Calculated properties

Al$_{2}$Ga$_{3}$N$_{4}$P [Cm, No. 8], neutral Al-on-Ga antisite defect (Al$_\text{Ga}$) (site 1 of 3), 30-atom cell, from the pure elements by AM05 (remark: doubtful: it includes the strain energy of another functional's geometry) => formation energy -1.2 eV
Zn$_{2}$Ag$_{10}$Ba [P$\bar{1}$, No. 2], neutral Zn vacancy (V$_\text{Zn}$), 26-atom cell, from the pure elements by HSE06 (remark: doubtful: it includes the strain energy of another functional's geometry) => formation energy 0.9 eV